Calculated properties

compound, space group, system, theory, remark, "equilibrium activation energy of diffusion by Ir vacancies, from its most stable site (Ir-rich) [eV]", "equilibrium activation energy of diffusion by Ir vacancies, from its most stable site (O-rich) [eV]"
IrO2 (iridium oxide), No. 136, "Zr impurity, rich limits set by the pure elements or spontaneous vacancies, ignoring other compounds", RPBE on r2SCAN geometries, the same calculation in r2SCAN missed its lab check; this route is in doubt, 6.25, 4.43